DFT results

PBEsol gives La-doped layered hexagonal Al0.67Sc0.33N (8.33% of cation sites, layers held flat) (epitaxial constraint: wurtzite-phase (0001), biaxial strain 0%, single quasirandom configuration, Al28Sc16La4N48) (remark: not checked against measurements) a cell parameter a of 3.333 Å and a c lattice parameter of 4.640 Å.
LDA gives layered hexagonal (held flat) AlN with O on 6.25% of anion sites and compensating vacancies on 2.08% of cation sites (Al47N45O3 supercell, cell shape and volume relaxed to zero stress) (remark: not checked against measurements) a cell parameter a of 3.276 Å and a c lattice parameter of 4.090 Å.
r2SCAN+rVV10 predicts that TiO2 with a rutile-type crystal structure ((110) film at +2% biaxial strain, space group Ima2, the ideal rutile cell's axes a ≤ b) (remark: not checked against measurements) has a lattice parameter along the a axis of 4.607 Å, a b lattice parameter of 4.607 Å, a unit cell parameter c of 3.010 Å, a cell volume divided by the number of formula units of 31.93 Å3 and a maximum deviation of the cell angles from 90° of 1.7 deg.
PBEsol predicts that polar orthorhombic (Pca21) HfO2 with Zr on 75% of the cation sites, with the dopants filling adjacent cation planes in turn, normal to the polar phase's c axis (stress-free, Zr24Hf8O64 cell) has a cell parameter a of 5.250 Å, a unit-cell parameter b of 5.042 Å and a c lattice parameter of 5.063 Å.